With PBE+D3(BJ), we obtain for the point defect Sb_Ta in Se₄SnTa (P-3m1) (1 in 4) an energy of substitution of 1.29 eV.
Calculations on Si3C2 (Cm) with GFN1-xTB (tight binding) yield a N(E) within ~0.4 eV of E_F of 0.197 states/eV per atom.
With TPSS, we obtain for the point defect Oᵢ[0] in AlB2-type B₂Ti (P6/mmm) (24-atom cell, Ti-rich) (remark: doubtful: it includes the strain energy of another functional's geometry) a defect formation energy of 2.68 eV.
With r2SCAN+rVV10, we obtain for the (001) surface of ClV₂ (C222) (5.7 Å film) a workfunction of 4.70 eV.
Calculations on a sheet of Bi3SbSeTe5 with PBEsol+D3(BJ) yield a theoretical maximum bandgap in the neighbourhood of the Fermi energy of 0.819 eV and a theoretical gap between the highest occupied and lowest unoccupied levels of 0.819 eV.
Calculations on the (11-20) surface of CoCu (P-6m2) (7.4 Å film) with PBE (remark: doubtful: it includes the strain energy of another functional's geometry) yield a γ_surf of 2.37 J/m^2.
Calculations on a neutral O vacancy in alpha-SnO (P4/nmm) (32-atom cell) with LDA yield a N(E) within ~0.4 eV of E_F of 0.057 states/eV per atom.
Calculations on the (11-20) surface of ilmenite-type MgO₃Sn (R-3) (7.9 Å film) with LDA (remark: doubtful: it includes the strain energy of another functional's geometry) yield a γ_surf of 1.85 J/m^2.
Calculations on Pt₂Se₃Te₃Zr (Cm) with rev-vdW-DF2 yield a N(E) within ~0.4 eV of E_F of 0.271 states/eV per atom.
Calculations on the (10-10) surface of 1T-LiTiS2 (P-3m1) (8.8 Å film) with PBEsol yield a N(E) within ~0.2 eV of E_F of 0.446 states/eV per atom.
Calculations on Si substituting for Ga in InGaO3 (R-3) (12.5% Si) with PBEsol yield a theoretical maximum bandgap in the neighbourhood of the Fermi energy of 1.558 eV and a theoretical gap between the highest occupied and lowest unoccupied levels of 0.000 eV. Experiment gives undoped InGaO3 (β-Ga2O3 type, C2/m) a band gap of 3.3 eV (approximate).
Calculations on the (11-20) surface of alpha-GeTe (R3m) (6.2 Å film) with PW91 yield a CBM depth below vacuum of 4.34 eV. Experiment gives GeTe (R3m) an electron affinity of 4.2 eV (2e+20 carriers per cm³, from Al-Al2O3-GeTe junction, tunnelling).